DFT results

W4Ni3 in Cm, (010) surface, 6.6 Å film
functional: SOGGA
remark: doubtful: it includes the strain energy of another functional's geometry
surface energy per unit area: 3.2 J/m^2

AlAu4Y5 in P4/mmm, tetragonal, (110) slab, t_film = 10.1 Å
functional: DFT-PBEsol
surface energy per unit area: 1.1 J/m^2

Al2AsInP2 in Cm, monoclinic, (010) slab, t_film = 8.0 Å
functional: DFT-r2SCAN
surface energy per unit area: 0.8 J/m^2

CdMg2O3 in Cc, monoclinic, (010) slab, t_film = 15.1 Å
functional: DFT-PBEsol
surface energy per unit area: 1.2 J/m^2

CuMg3Sc4 in P4/mmm, tetragonal, (110) slab, t_film = 9.2 Å
functional: DFT-r2SCAN
surface energy per unit area: 1.2 J/m^2

Fe3RuY2 in P63/mmc, hexagonal, (10-10) slab, t_film = 13.1 Å
functional: HSEsol
remark: doubtful: it includes the strain energy of another functional's geometry
surface energy per unit area: 1.3 J/m^2

InScSe3Zn in Cmcm, orthorhombic, (110) slab, t_film = 11.2 Å
functional: DFT-HSE06
surface energy per unit area: 0.4 J/m^2

Ge2Mn6P in P-62m, hexagonal, (10-10) slab, t_film = 5.5 Å
functional: DFT-HSE06
remark: doubtful: it includes the strain energy of another functional's geometry
surface energy per unit area: 1.2 J/m^2

AgAlHg2Se4 in I-42m, tetragonal, (100) slab, t_film = 9.0 Å
functional: DFT-HSE06
surface energy per unit area: 0.3 J/m^2

FeGe4NiY2 in Amm2, orthorhombic, (010) slab, t_film = 8.2 Å
functional: DFT-r2SCAN
remark: doubtful: the cells may differ in a second way, such as a distortion that only some of them made, so their differences needn't come from the stated change
surface energy per unit area: 1.3 J/m^2

CrPtNi3 in C2/m, (010) surface, 3.6 Å film
functional: DFT-PBEsol
surface energy per unit area: 2.7 J/m^2

Ge2Ru3V2 in R3m, rhombohedral, (11-20) slab, t_film = 6.2 Å
functional: PET-OMAD-S (machine-learned potential)
surface energy per unit area: 2.2 J/m^2

GeTiV in P4/nmm, tetragonal, (001) slab, t_film = 7.0 Å
functional: r²SCAN+D3(BJ)
surface energy per unit area: 2.4 J/m^2

Ba4SbTe2Br in I4/mmm, (100) surface, 13.8 Å film
functional: DFT-HSE06
surface energy per unit area: 0.3 J/m^2

Al2Au5Zn2 in C2/m, monoclinic, (010) slab, t_film = 6.5 Å
functional: DFT-PBEsol
surface energy per unit area: 0.9 J/m^2

TiSnS3Se in Imm2, (110) surface, 5.0 Å film
functional: DFT-HSE06
remark: doubtful: it includes the strain energy of another functional's geometry
surface energy per unit area: 0.3 J/m^2